- rhombohedral Fe₄Ni₃ (space group R3m), (112̄0) surface plane, 3.7 Å thick: GGA-PBEsol average DOS within approximately ±0.2 eV of the Fermi level 1.087 states/eV per atom, spin polarization around the Fermi energy -60.98 %, maximum local spin moment 2.933 μB